Calculated properties

Within PBEsol+DMFT, a F_O center in Mn1 O6 Pb1 Te1 (P312) (F doping level: 16.7%) (remark: not the ground state) is found to have a largest screened d-shell local moment in the paramagnetic phase of 3.910 μB and a largest instantaneous d-shell magnetic moment of 3.990 μB.

Within LDA, Sb substituting for S (site 2 of 3) in CaPS3 (P21/c) (1 in 24) is found to have a total spin moment ms of the cell of 1 μB.